rhombohedral InB₄NAs₄ [R3m], (101̄0)-plane biaxial strain: +2.4%, cell clamped out of plane; DFT-r2SCAN; nearest-neighbor distance averaged over all atoms: 1.996 angstrom; shortest B–neighbor distance in the first coordination shell: 1.554 angstrom; distance from boron to the furthest atom in its first coordination sphere: 2.124 angstrom
orthorhombic InAl₄SbAs₄ [Imm2], (001)-plane biaxial strain: +1.5%, cell clamped out of plane; DFT-r2SCAN; nearest-neighbor distance averaged over all atoms: 2.536 angstrom; shortest As–neighbor distance in the first coordination shell: 2.500 angstrom; distance from arsenic to the furthest atom in its first coordination sphere: 2.648 angstrom
Ba2La2O5 [C2/m], on the lattice of Ba2Y2O5; DFT-PBEsol; nearest-neighbor distance averaged over all atoms: 2.350 angstrom; mean bond length between the La site and its 6 nearest neighbours: 2.345 angstrom
CsScGeBr6 [P312], +3% shear strain between [11-20] and [0001]; DFT-r2SCAN; nearest-neighbor distance averaged over all atoms: 2.780 angstrom; shortest Br–neighbor distance in the first coordination shell: 2.658 angstrom; distance from bromine to the furthest atom in its first coordination sphere: 2.801 angstrom
Zr6CN5 [P-3m1], on the lattice of Ti6CN5; DFT-r2SCAN; nearest-neighbor distance averaged over all atoms: 2.120 angstrom; mean bond length between the Zr site and its 6 nearest neighbours: 2.124 angstrom
hexagonal SrPtO₃ [P6₃mc], keeping the SrNiO₃ lattice; DFT-HSE06; nearest-neighbor distance averaged over all atoms: 2.125 angstrom; mean bond length between the Pt site and its 6 nearest neighbours: 1.981 angstrom
InAlP2 [P-4m2], +3% biaxial strain in the (100) plane, other dimensions held; DFT-r2SCAN; nearest-neighbor distance averaged over all atoms: 2.487 angstrom; shortest In–neighbor distance in the first coordination shell: 2.569 angstrom; distance from indium to the furthest atom in its first coordination sphere: 2.598 angstrom
hexagonal CaZnGe [P6₃/mmc], keeping the CaZnSi lattice; DFT-PBEsol; nearest-neighbor distance averaged over all atoms: 2.658 angstrom; mean bond length between the Ge site and its 3 nearest neighbours: 2.414 angstrom